DFT results

transition-state theory on ωB97M-V//r²SCAN+rVV10 gives the reaction O-H* + Hf(NMe2)4 → O-Hf(NMe2)3* + HNMe2 (Hf(NMe2)4 = tetrakis(dimethylamido)hafnium) at a full inhibitor layer of methanethiol (bound by MeSH + OH* → CH3S* + H2O; 3.3 per nm²), less one molecule per cell, on a-HfO₂ slab with 6.7 surface OH per nm² (lateral cell area 1.19 nm², under 10 Pa of gas) (remark: not checked against measurements; one patch of a glass that a learned potential made; with estimated vibrations) a log10 of the net rate per site in s⁻¹ at 150 °C, ignoring competing reactions of 4.1, a log10 of the net rate per site in s⁻¹ at 250 °C, ignoring competing reactions of 4.1 and a log10 of the net rate per site in s⁻¹ at 350 °C, ignoring competing reactions of 4.0.

RPBE gives aluminum at the coincidence-lattice interface of copper (111) with the nitrogen-terminated (111) face of TiN (solute coverage 1 atom per 0.66 nm², 4:3 coincidence cell, 30° rotation, TiN strained -2.4% and -2.4%) (remark: the same calculation in r2SCAN missed its lab check; an idealized interface, with no sites tried inside the TiN) a change in ideal work of separation per segregant atom, Rice-Wang thermodynamic model, segregant on the Cu fracture surface (negative if embrittling) of 0.46 eV.

r²SCAN+rVV10//rev-vdW-DF2 gives SiN_ads → N_ads + Si_ads on the (211) surface of rhodium (remark: the same calculation in rev-vdW-DF2 missed its lab check; the slab's lower magnetic state isn't used) an ETS − EIS, with the adsorbed reactant as initial state of 0.89 eV.

RPBE on rescaled r²SCAN geometries gives a neutral vacancy on the Si sublattice (V_{Si}) in nickel silicide (Ni₃Si) (Pm-3m) (referenced to elemental Si) (remark: not checked against measurements) an E_f of 3.37 eV.

rev-vdW-DF2 predicts that an ordered monolayer of the amine C6H7N (R-NH2 → RNH2*, R = phenyl) on pristine TiN(100) (areal density 4.48 nm⁻², 2-molecule supercell) (remark: not checked against measurements) has a ΔE_rxn per molecule (vs uncoated surface + gas, negative if favourable) of -1.02 eV, a reaction energy per unit area relative to the uncoated surface and gas-phase molecules (negative = favorable) of -4.6 eV/nm² and a substrate work function before coating of 3.18 eV.

r2SCAN meta-GGA gives an O atom (bonded to 2 In and 1 Zn; 3.37 Å from the defect) at an O vacancy holding one H (charge -1; as H on metal; the missing O was bonded to 1 In, 1 Ga and 2 Zn; nearest metals Zn at 1.9 Å, Ga at 1.9 Å, In at 2.3 Å, Zn at 2.4 Å and Ga at 3.5 Å) in low-density non-crystalline InGaZnO₄ (mass density 5.53 g/cm³) (remark: not checked against measurements; a learned potential made the glass; it may ionize in a larger cell; metals trap two of the electrons, and in HSE06 such forms are almost never as stable as charge +1; without the cell's charged background, about 0.2 eV higher per unit of positive charge; with the core hole its sign may differ) an O 1s XPS binding energy shift (initial-state approximation) referenced to the mean of all O sites in the defect-free film of -0.29 eV and an O 1s binding energy shift without final-state effects, relative to the same atom in the absence of the defect of -0.12 eV.

HSE06-D3(BJ)//r²SCAN+rVV10 gives the reaction O-H* + MoOF4 → O-MoF4(OH)* on a-SiO₂ slab with 4.1 surface OH per nm² (1.45 nm² surface unit cell) (remark: not checked against measurements; one patch of a glass that a learned potential made; the slab has a lower form) a reaction energy to the adsorbed products, relative to the separated reactants of -0.20 eV.

r²SCAN+rVV10 predicts that barium-doped HfO₂, antipolar orthorhombic phase (Pbca), 3.12% of cation sites doped, 1.56% of oxygen sites vacant as compensation (εxx = εyy = 0% referred to the polar phase's (111) plane, this phase's own lowest-energy orientation, one SQS realization, Hf₃₁BaO₆₃) has an average QTAIM atomic charge of Ba of 1.54 e, an average QTAIM atomic charge of Hf of 2.73 e and an average QTAIM atomic charge of O of -1.37 e.

r2SCAN meta-GGA predicts that an O atom (bonded to 2 In and 1 Ga; 2.86 Å from the defect) at an O vacancy holding two H (charge 0; as two H on metals; the missing O was bonded to 1 In and 2 Ga; nearest metals Ga at 1.9 Å, Ga at 2.0 Å, In at 2.2 Å, In at 3.2 Å and Ga at 3.2 Å) in amorphous indium gallium oxide with an atomic In:Ga ratio of 1:1 (remark: such values missed their lab check; a learned potential made the glass) has a ¹⁷O quadrupolar coupling constant C_Q of 5.16 MHz and an EFG asymmetry parameter η of 0.29.

ωB97M-V//ωB97X-D3(BJ) predicts that the gas-phase dissociation SiCl2(NMe2)2⁺ → SiCl2(NMe2)⁺ + NMe2 (remark: not checked against measurements) has a ΔE of dissociation at 0 K of 2.71 eV.

r²SCAN+rVV10 gives Al(iBu)3 adsorbed on hydroxylated α-Al2O3(0001), with 15.3 bridging OH per nm² (intact molecule, surface coverage 0.73 nm^-2) (remark: not checked against measurements) a ΔE_ads (negative means binding) of -1.84 eV.

PBE0-D3(BJ)//ωB97X-D3(BJ) predicts that the gas-phase reaction MoF6 + Si(NH2)4 → Mo(NHSi(NH2)3)F5 + HF (second reactant: a molecular model of an amino group; surface modeled: silicon nitride) (remark: not checked against measurements) has a H(products) − H(reactants) at 298 K of 2.2 kJ mol⁻¹.